Simulation summary

crystal, symmetry, system, theory, remark, result, lab value
TiCuF₆, "P-1, triclinic", -, HSE06, -, computed band gap 4.50 eV, -
Hf3Zr9O4, R32, (0001) surface, r²SCAN, -, surface energy 1.93 J/m2, -
InMgPSe, "R3m, rhombohedral", -, "the study of doping limits (r²SCAN+rVV10, against HSE06's band edges)", -, n-type doping limit below the conduction-band bottom -0.33 eV; p-type doping limit above the valence-band top 0.34 eV, -
HfAg₂Ba₂Se₅, "C2/m, monoclinic", -, r²SCAN+rVV10, -, volume 26.3 Å³/atom, -
Pt₇NiCa₈F₄₈, "R-3, rhombohedral", -, r²SCAN0, -, energy of formation -2.69 eV/atom, -
ordered Hf₀.₅Zr₀.₅N, "R-3m, rhombohedral", Oᵢ, r²SCAN, -, binding energy of one added O atom 0.93 eV; volume that one added O atom takes up 11.3 Å³; change of the cell's net moment with one O atom added 0.00 μB, -
russellite WBi₂O₆, -, vanadium dopant on a tungsten site, "r²SCAN, against HSE06's band edges", -, "defect's donor level, below the conduction-band bottom 2.46 eV; defect's acceptor level, above the valence-band top 0.89 eV; defect's deepest level, from the nearer band edge 0.89 eV", -
IrF₃, "R-3c, rhombohedral", (01-12) surface plane, band alignment in G0W0 (on r²SCAN's bands), about 0.4 eV less on a face of like energy, ionisation energy by G0W0 at the most stable face 8.71 eV; electron affinity by G0W0 5.20 eV, -
BN, "Fmm2, orthorhombic", -, HSE06, -, computed band gap 4.68 eV, "BN (hexagonal, P63/mmc): band gap = 6.0 eV"
TaS, P-6m2, -, r²SCAN+rVV10, -, volume 15.2 Å³/atom, -
monoclinic SiAs, -, -, optB86b-vdW, -, "barrier to sliding 1.80 meV/Å²; barrier to sliding, at the harder gap if there are two 1.80 meV/Å²", -
CePdAl, P-62m, -, r²SCAN, -, volume 21.1 Å³/atom, -
Bi3O2S3, I4/mmm, interstitial Zn, "the study of a defect (r²SCAN+rVV10, against HSE06's band edges)", -, "defect's formation energy in mid-gap, under the growth that favours it 1.64 eV; interstitial's formation energy in mid-gap, from its element 0.10 eV", -
Ag₂KTe₂, "P2₁/m, monoclinic", (100) surface plane, r²SCAN+rVV10, -, surface energy 0.41 J/m2, -
Sn₂Zn₂AsP₃, "C2, monoclinic", -, r²SCAN, -, density 4.79 g/cm³; energy above competing phases 3 meV/atom; cohesive energy 3.08 eV/atom, -
Ba4ZnO, Cmcm, (100) surface, RPBE, -, adsorption energy of N by RPBE -1.01 eV, -
HfGeSe3, Pnma, -, r²SCAN+rVV10, -, shear modulus 16 GPa; Young's modulus 40 GPa, -
VPaO₅, "Pbcm, orthorhombic", -, r²SCAN, -, bulk modulus 157 GPa, -
LN-type SnZnO₃, -, -, r²SCAN, -, depth of the self-trapped hole's level 1.02 eV; hole self-trapping energy 0.37 eV; depth of the level of a hole self-trapped on O 0.00 eV, -
AlGdSi, "I4₁md, tetragonal", (110) surface plane, r²SCAN, -, surface energy 1.18 J/m2, -
In₃Rh₂Y₃, "P-62m, hexagonal", (11-20) surface plane, r²SCAN, -, surface energy 1.21 J/m2, -
V₅C₂, "C2/m, monoclinic", (010) surface plane, r²SCAN, -, work function 3.56 eV, -
Zn₃Ni₂Ge, "Fd-3m, cubic", -, r²SCAN+rVV10, -, elongation of the equilibrium shape 1; flatness of the equilibrium shape 1; mean surface energy of the equilibrium shape 1.618 J/m²; formation energy of a 5 nm particle -0.061 eV per atom; sphericity of the equilibrium shape 0.98, -
bcc Cr, -, -, r²SCAN, -, energy of formation 0.00 eV/atom, -
DyMn2Si2, I4/mmm, (105) surface, r²SCAN, -, work function 3.64 eV, -
CdAg₂GeTe₂S₂, "C2, monoclinic", v_Ag (q = 0), r²SCAN+rVV10, -, change of the net moment by a vacancy 0.00 μB, -
PtSrSi, "P2₁3, cubic", -, r²SCAN, -, energy of formation -1.09 eV/atom, -
VOs, Pm-3m, (110) surface, r²SCAN, -, work function 4.78 eV, -
Y₃TlTe₂, "Immm, orthorhombic", -, r²SCAN+rVV10, -, volume 29.3 Å³/atom, -
ZnAc, "Pm-3m, cubic", (110) surface plane, r²SCAN, -, surface energy 0.75 J/m2, -
orthorhombic LaScO3, Pnma, -, r²SCAN, -, depth of the self-trapped hole's level 1.16 eV; hole self-trapping energy 0.349 eV, -
Er₂CBi, "P6₃/mmc, hexagonal", -, r²SCAN, 4f moments left out, net moment 0.00 μB/atom, -